CNH(a) → CN(a) + H(a) on Ti$_5$Si$_3$(0001)-Si/Ti / optB88-vdW//rev-vdW-DF2 (remark: the same calculation in rev-vdW-DF2 missed its lab check; the program warned about an electronic state; an adsorbed atom has sunk below the surface) / activation barrier from the adsorbed reactant 0.05 eV
an O vacancy near the interface of amorphous Y2O3 on amorphous SiO2, 1.3 Å into the amorphous Y2O3 from interface 1, at a site bonded to 4 Y / TASK (remark: one site in one model; shallow levels aren't counted; a lower structure may be missing) / stable charge with the Fermi level at the VBM of amorphous Y2O3 2 e / stable charge with the Fermi level at the CBM of amorphous Y2O3 0.00 e
o-hafnium oxide in Pca2$_1$, #29, Sc$_\text{Hf}$–Zr$_\text{Hf}$, charge 0, spin 1/2, about C1 symmetry, nucleus: Sc with 7 O at 2.11 to 2.30 Å, part of the defect, 2.16 Å from the atom with the most spin / HSE (remark: transition-metal guests' couplings missed their lab check; the electron may be partly the host's own) / principal ⁴⁵Sc hyperfine value (smallest in size) -14.1 MHz / principal ⁴⁵Sc hyperfine value (middle in size) -14.6 MHz / principal ⁴⁵Sc hyperfine value (largest in size) -15.2 MHz / core-polarization part of the isotropic ⁴⁵Sc hyperfine coupling 1.43 MHz
hexagonal germanium dioxide, Al$_\text{Ge}$ center, total magnetic moment 2 μB for q = +1 and 1 μB for q = 0, metastable configuration at q = +1 / HSE (remark: a real capture probably passes through an excited state; from an extrapolated curve; such barriers missed their lab check, and real ones can be far lower) / classical capture barrier from the configuration-coordinate curves (hole capture at charge 0) 0.07 eV / Marcus capture barrier (hole capture at charge 0) 0.07 eV
cubic aluminum arsenide, Li$_\text{Al}$ center / DD-RSH-CAM / distance from the Li atom to its nearest neighbour, As (charge 0) 2.44 Å / displacement of the Li atom from the lattice site (charge 0) 0.10 Å
the reaction N2H4* → NH2NH* + H* on Ir(111) precovered with 2.5 Me-amd per nm², 1.61 nm² cell, Me-amd: N,N'-dimethylacetamidinate / harmonic transition-state theory on RPBE//rev-vdW-DF2 / log10 of the forward rate constant in s⁻¹ (200 °C) 5.0 / log10 of the forward rate constant in s⁻¹ (300 °C) 6.3 / log10 of the forward rate constant in s⁻¹ (400 °C) 7.2 / log10 of the backward rate constant in s⁻¹ (300 °C, per site at unit coverages) 6.6
solid C4ClF10Sb (SMILES FC(F)(F)[C](F)(F)[Sb]([Cl])[C](F)(F)C(F)(F)F), molecular solid crystallizing in P21/c, primitive cell containing 4 formula units / rev-vdW-DF2 (remark: this method missed its lab check on differences between like compounds; probably too high, as the crystal has no thermal expansion or disorder; the crystal's bond lengths may be wrong, to judge by measurements) / sublimation entropy at 298 K and 1 bar 223 J/(mol K)
Hf(NMe2)4 adsorbed on diamond(111), with one H on each top C atom, associative (non-dissociative) adsorption at 1.14 nm⁻² / RPBE-D3//r²SCAN+rVV10 (remark: not checked against measurements) / adsorption energy (negative if bound) -0.71 eV
HfZrO4 in Pc, C on O's site next to Ti on Hf's site, polar orthorhombic phase, Hf and Zr in alternate (001) planes, charge -1, spin 1/2, on the O site with 2 Hf and 1 Zr at a mean 2.11 Å, about C1 symmetry, nucleus: O with 1 Hf at 2.07 Å, 2 Zr at 2.08 to 2.19 Å and 1 Ti at 2.42 Å, 2.79 Å from the atom with the most spin / HSE (remark: this charge is never the stable one) / isotropic ¹⁷O hyperfine coupling a -20.5 MHz / axial ¹⁷O hyperfine coupling b (A∥ = a + 2b) -4.59 MHz / quadrupole coupling eQVzz/h of ¹⁷O -1.35 MHz / field-gradient asymmetry η 0.35 / net spin on the atom (in its Voronoi cell) 0.034 electrons / net s spin on the atom (in its PAW sphere) 0.002 electrons
reaction Ti(N(CH3)2)3(Cp)* → Ti(cyclo[CCHCHCHCH])(N(CH3)2)3* + H* on Si-terminated C54-TiSi2(111) precovered with 4.4 I per nm², simulation cell of 1.82 nm² in the surface plane / r²SCAN+rVV10//rev-vdW-DF2 (remark: the same calculation in rev-vdW-DF2 missed its lab check on clean surfaces' barriers; the layer rearranges into a higher form than its reference, and a lower one may exist) / activation barrier from the adsorbed reactant 1.13 eV / energy of the transition state relative to the gas-phase reactant 0.53 eV
hexagonal TaN (tantalum nitride) in P-62m, #189, B$_\text{i}$ center, a further low-energy defect structure, host N dislodged to an off-lattice position by B taking its site, 5 Ta and 1 N around the B atom, which lies 0.06 Å from the closest ideal N site / r²SCAN (remark: rough, from a coarse k-mesh) / relaxation volume 9.7 Å³
amorphous In-Ga-Zn oxide (In:Ga:Zn = 10:1:1), In atom (bonded to 5 O at 2.03 to 2.31 Å), defect-free, quenched sample 6 / r²SCAN (remark: such values missed their lab check, which had only other elements; a learned potential made the glass) / quadrupole coupling C_Q of ¹¹⁵In -162 MHz / field-gradient asymmetry η 0.76
free-standing ZrO$_2$ slab (parent phase: polar orthorhombic Pca21, orientation: (111), cation layers: 6), polar along c, added OH⁻/H⁺ ion pairs at 1 per 46 Å² cell, anion on the positive face and cation on the negative / PBEsol on r²SCAN+rVV10 geometries (remark: not checked against measurements; sensitive to the arrangement of H) / vacuum level at the polarization's positive face minus that at its negative face 0.41 eV
Si2H6 adsorbed on Mo(110) precovered with 5.3 I per nm², 1.12 nm² cell / RPBE//rev-vdW-DF2 (remark: the same calculation in rev-vdW-DF2 missed its lab check on clean surfaces; an adsorbed state may be short-lived; only a state on top of the layer, and a chemisorbed one may have been missed; it may split as it lands) / adsorption energy (negative if bound) 0.16 eV
aqueous Si-N bond-breaking etch reaction between two HF molecules and the Si(NH$_2$)(OH)$_2$-NHSiH$_3$ cluster model of SiN_x, 3 additional explicit water molecules, 1 M preassociated etchant, associative pathway / ωB97M-V/C-PCM//B3LYP-D4 (remark: this method missed its lab check; the change with temperature is unreliable; probably overstates the barrier, as another protonated group would leave first; ωB97M-V's Si-N barriers are far below those from measured etch rates) / log10 of the Eyring rate per bond in s⁻¹ (80 °C, 1 mol/L of preassociated etchant) 7.3
Rh(CH$_2$CHCH$_2$)$_3$ + Si$_2$Cl$_6$ → Rh(CH$_2$CHCH$_2$)$_2$(SiCl$_3$) + SiCl$_3$CH$_2$CHCH$_2$ (silylation, gas phase) / transition-state theory with Eckart tunneling on ωB97M-V//ωB97X-D3(BJ) (remark: not checked against measurements; part of the path wasn't followed, so the barrier may be higher) / log10 of the rate constant in cm³ molecule⁻¹ s⁻¹ (100 °C, high-pressure limit) -31.7 / log10 of the rate constant in cm³ molecule⁻¹ s⁻¹ (200 °C, high-pressure limit) -28.4 / log10 of the rate constant in cm³ molecule⁻¹ s⁻¹ (300 °C, high-pressure limit) -26.3 / log10 of the rate constant in cm³ molecule⁻¹ s⁻¹ (400 °C, high-pressure limit) -24.8
a bilayer of GaSe-type Ga2SSe (Se-Ga-Ga-S from the bottom) on SnS2 midway between AbC AbbA and AbC BccB stacking, sites lettered from the bottom, anions in capitals, strained to a common lattice / DFT-LDA (remark: not checked against measurements) / energy relative to AbC AbbA stacking 17.17 meV per unit cell / interlayer spacing between the facing atomic planes 3.102 Å / electrostatic potential step (vacuum above minus below) -120.5 mV
tetragonal SrTiO3 in I4/mcm, Re on Ti's site, charge +2, spin 1/2, about C1 symmetry, nucleus: Re with 6 O at 1.84 to 1.96 Å, part of the defect and with the most spin / HSE (remark: transition-metal guests' couplings missed their lab check; some of the distortion may be the host's own; the orbital term is left out, and may be large) / axial ¹⁸⁷Re hyperfine coupling b (A∥ = a + 2b) -229 MHz
a free-standing (-111) film of 6 cation layers cut from monoclinic (P21/c) ZrO2, bare, doped with 1 Ce for Zr per 44 Å² cell, dopants in the outermost cation layer / one-shot HSE06 on r²SCAN+rVV10 orbitals and geometries (remark: not checked against measurements; the k-mesh can miss a band edge) / ionisation energy (face near the dopants) 7.16 eV / ionisation energy (far face) 7.54 eV / electron affinity (face near the dopants) 2.32 eV / electron affinity (far face) 2.69 eV / calculated band gap (counting any surface states) 4.8 eV
acetic acid adsorbed on bare NiO(100), coverage 0.73 per nm², intact / r²SCAN+rVV10 (remark: not checked against measurements; no Hubbard U; at best metastable, as a reacted form is lower in r2SCAN+rVV10) / adsorption energy (negative if bound) -1.29 eV
amorphous In-Ga-Zn oxide (In:Ga:Zn = 2:1:2), O atom (neighbours Ga at 1.82 Å (which has 4 O), Zn at 2.00 Å (4 O), In at 2.16 Å (5 O), In at 2.40 Å (6 O)), defect-free, quenched sample 7, 1 eV broadening, energy scale calibrated to ZnO's measured peak / LAK with a full core hole on r²SCAN geometries (remark: such values missed their lab check; a learned potential made the glass) / onset of the O K-edge absorption (where the cross-section reaches 0.25 Mb) 532.02 eV / centroid of the O K-edge absorption (over 528 to 548 eV) 538.52 eV / peak energy of the O K-edge absorption (1st of 3 peaks) 533.6 eV / peak energy of the O K-edge absorption (2nd of 3 peaks) 535.5 eV / peak energy of the O K-edge absorption (3rd of 3 peaks) 538.8 eV
β-gallium oxide, Li$_\text{Ga}$–Va$_\text{O}$, mean bond lengths 1.91 Å to the 3 Ga neighbours of the O site and 2.00 Å to the 6 O neighbours of the Ga site, net magnetization 1 μB at charge -1 and 0 μB at charge -2, metastable configuration of charge -2 / r²SCAN (remark: one charge is never the lowest (negative U); the host also self-traps holes; such values missed their lab check) / emission width at 0 K (hole capture at charge -2) 0.49 eV
a single Cu adatom on Pt(100) / transition-state theory on PBEsol with r²SCAN+rVV10's prefactor (remark: the same calculation in r2SCAN+rVV10 missed its lab check on barriers) / rate per path of hopping in the easiest direction (25 °C) 0.015 s⁻¹ / rate per path of hopping in the easiest direction (100 °C) 12 s⁻¹ / rate per path of hopping in the easiest direction (250 °C) 24000 s⁻¹ / rate per path of hopping in the easiest direction (400 °C) 1.6e+06 s⁻¹
cleavage of the Ge–Ge bond in the Ge cluster model Ge(GeH$_3$)(OH)$_2$-GeH$_3$ by aqueous HF$_2$⁻, 6 additional explicit water molecules, 1 M etchant, associative mechanism / ωB97M-V/SMD//B3LYP-D4 (remark: this method missed its lab check) / electronic energy of the product complex relative to the separated reactants -43.8 kJ/mol